Simulation summary

We ran DFT-PBEsol on B$_2$NP (P$\bar{4}$m2) (biaxially strained by +2.4% in the (001) plane) and found that its lowest optical phonon frequency at Γ (imaginary shown as negative) is 396.5 cm-1, its mean phonon thermal conductivity κ$_{ph}$ at a temperature of 300 K is 58.24 W m⁻¹ K⁻¹, its lattice thermal conductivity perpendicular to the c axis at 300 K is 58.63 W m⁻¹ K⁻¹ and its mean phonon thermal conductivity κ$_{ph}$ at 300 K, excluding phonon-isotope scattering is 60.73 W m⁻¹ K⁻¹.